{"compound": "Cu2CdO4", "space_group": "I41/amd", "method": "DFT-r2SCAN", "magnetic moment [μB per atom]": 0.00}
{"compound": "Zr25Te48", "space_group": "P-31m", "method": "DFT-r2SCAN", "magnetic moment [μB per atom]": 0.00}
{"compound": "Hf3Bi2N2", "space_group": "P63/mmc", "method": "DFT-r2SCAN", "magnetic moment [μB per atom]": 0.00}
{"compound": "Si8C6O7", "space_group": "P-31m, no. 162", "method": "DFT-r2SCAN", "magnetic moment [μB per atom]": 0.00}
{"compound": "Ra4HfZr2TaO12", "space_group": "P4/mmm", "method": "DFT-r2SCAN", "magnetic moment [μB per atom]": 0.00}
{"compound": "YGe6Te2", "space_group": "R-3m, no. 166", "method": "DFT-r2SCAN", "magnetic moment [μB per atom]": 0.00}
{"compound": "KMg12O10F5", "space_group": "P4/mmm", "method": "DFT-r2SCAN", "magnetic moment [μB per atom]": 0.00}
{"compound": "AlIn2Mg4CuAgLiS10", "space_group": "C2, no. 5", "method": "DFT-r2SCAN", "magnetic moment [μB per atom]": 0.00}